crystal & symmetry & system & theory & [1$\bar{1}$0] lateral strain at a longitudinal tensile strain of 15% [%] & [1$\bar{1}$0] lateral strain at a longitudinal tensile strain of 17.5% [%] \\
\hline
gallium arsenide & No. 216 & ordered alloy formed by replacing 1 out of every 8 Ga atoms with Al, neutral Ga$_7$AlAs$_8$ supercell, space group F$\bar{4}$3m, uniaxial tension along [111], all other stress components relaxed & r2SCAN & -1.4 & -1.4 \\